Within DFT (r2SCAN), ScZnAl [Imma] is found to have a width of hyperbolic range of 0.00 eV and a mean interband ε2 from 800 to 2500 nm of 28.

Mg2PtCu [I-4m2, no. 119] was studied in DFT (r2SCAN), where its electrons per atom (filled shells, Pt 5d) equals 9.4, its band centre from the Fermi level (filled shells, Pt 5d) equals -3.29 eV, its electrons per atom (filled shells, Cu 3d) equals 9.8 and its band centre from the Fermi level (filled shells, Cu 3d) equals -2.86 eV.

Within DFT (r2SCAN), La6RuPdPt2 [R3, no. 146] is found to have a colour CIELAB (L*) of 76, a colour CIELAB (a*) of 1, a colour CIELAB (b*) of 0.00 and a colour CIELAB (C*) of 1.

Within DFT (r2SCAN), pyrostilpnite silver orthothioantimonite is found to have an electron density of states mass of 0.84 m_e, an effective density of conduction states at 300 K of 1.9e+19 per cm³, a distance to the next conduction band of 0.13 eV, a hole mass of 1.4 m_e, a hole density of states mass of 2.8 m_e and an effective density of valence states at 300 K of 1.2e+20 per cm³.

Within DFT (r2SCAN), RbAcTiO4 [P2_1/m, no. 11] is found to have a calculated least direct gap with spin-orbit coupling of 4.32 eV.

Within DFT (r2SCAN), NaBrF6 [R-3] is found to have a mean Bader basin volume (Na) of 8.4 Å³, a mean Bader basin volume (Br) of 9.0 Å³ and a mean Bader basin volume (F) of 16.3 Å³.

Within r²SCAN+U+rVV10, MnAuBr4 [P-1, no. 2] is found to have a formation energy of -0.63 eV/atom.

Rh4Zn2InSn [P4/mmm] was studied in DFT (r2SCAN), where its field gradient Vzz (Sn) equals 0.42 ×10²¹ V/m² and its field gradient's asymmetry (Sn) equals 0.00.

Within r²SCAN+U, Fe5(PO4)4 [P-1] is found to have a bulk over shear modulus of 1.83, a longitudinal sound speed of 6.20 km/s, a transverse sound speed of 3.49 km/s, a mean sound speed of 3.88 km/s, a Debye temperature of 502 K and a minimum lattice thermal conductivity of 1.4 W/(m K).

Within DFT (r2SCAN), Hf3In5 [Cmmm, no. 65] is found to have an interband ε2 (0.5 eV) of 51, an interband ε2 (0.75 eV) of 37, an interband ε2 (1 eV) of 29, an interband ε2 (1.25 eV) of 30, an interband ε2 (1.5 eV) of 30 and an interband ε2 (2 eV) of 23.

PtAu2Bi4 [Cmmm] was studied in r²SCAN+rVV10, where its states at the Fermi level per eV per atom of its element (Pt 5d) equals 0.33, its states at the Fermi level per eV per atom of its element (Au 5d) equals 0.10, its states at the Fermi level per eV per atom of its element (Bi 6s) equals 0.036 and its states at the Fermi level per eV per atom of its element (Bi 6p) equals 0.51.

Within r²SCAN with spin–orbit coupling, CdGaAlS4 [I-4, no. 82] is found to have a valence split off energy of 0.074 eV, a valence spin splitting of 0.00 meV, a valence spin splitting coefficient α of 0.11 eV Å and a conduction spin splitting of 0.00 meV.

Na4BiPu3S8 [R-3m] was studied in DFT (r2SCAN), where its sizes of spin moments (with spin-orbit coupling, Pu) equals 4.57 μB and its net spin moment (with spin-orbit coupling) equals 14.55 μB per formula unit.

Within DFT (r2SCAN), Li3Pd3Zn2 [R3m] is found to have a nearest neighbours (Li–Pd) of 2.58 Å, a nearest neighbours (Pd–Zn) of 2.58 Å and a nearest neighbours (Li–Zn) of 2.61 Å.

Within DFT (r2SCAN), Hf7Co3 [P6_3mc, no. 186] is found to have a states at the Fermi level of 0.92 per eV per atom.

Y4RuBi [C2/c] was studied in DFT (r2SCAN), where its bulk modulus equals 48 GPa.

Y3Ni2Si4 [C2/m] was studied in DFT (r2SCAN), where its reflectance (450 nm) equals 35 %, its reflectance (550 nm) equals 38 %, its reflectance (633 nm) equals 47 % and its reflectance (650 nm) equals 49 %.

Cs3Tm2BiSe6 [C2/m, no. 12] was studied in r²SCAN+rVV10, where its formation energy equals -1.66 eV/atom.

Within DFT (r2SCAN), Ca3Au7Si2 [P2/m, no. 10] is found to have a nearest neighbours (Au–Si) of 2.41 Å, a nearest neighbours (Au–Au) of 2.72 Å, a nearest neighbours (Ca–Au) of 3.09 Å and a nearest neighbours (Ca–Si) of 3.09 Å.

Within r²SCAN+rVV10, InTeS2 [R-3m, no. 166] is found to have a states at Fermi level with spin-orbit coupling of 0.35 per eV per atom.

Within hybrid DFT (HSE06), CsLuP2Se7 [C2, no. 5] is found to have a calculated least direct gap of 2.20 eV and a calculated band gap with spin-orbit coupling of 2.19 eV.

ScMg2Ga6 [P6/mmm, no. 191] was studied in DFT (r2SCAN), where its mean Bader basin volume (Sc) equals 12.5 Å³, its mean Bader basin volume (Mg) equals 6.5 Å³ and its mean Bader basin volume (Ga) equals 22.4 Å³.

Within hybrid DFT (HSE06), RbAg2FeF8 [P-1] is found to have a sizes of the largest moments within atomic spheres (Fe) of 4.09 μB, a sizes of the largest moments within atomic spheres (Ag) of 0.57 μB and a sizes of the largest moments within atomic spheres (F) of 0.17 μB.

BaCaV2O7 [Pnma, no. 62] was studied in r²SCAN with spin–orbit coupling, where its valence spin splitting equals 0.00 meV, its valence spin splitting coefficient α equals 0.00 eV Å, its conduction spin splitting equals 0.00 meV and its conduction spin splitting coefficient α equals 0.00 eV Å.